Computed values

r2SCAN predicts that YScInN3 (Pmmn) has a formation energy of -1.32 eV/atom.
HSE06 gives PdNiAuIn2 (P3m1) (remark: doubtful: it includes the strain energy of another functional's geometry) a formation energy of -0.37 eV/atom.
PBEsol gives Hf3ZrIr4Sn4 (Pm) a formation energy of -0.58 eV/atom.
BEEF-vdW gives Nb4Co3Ni3Al2 (Pm) a formation energy of -0.32 eV/atom.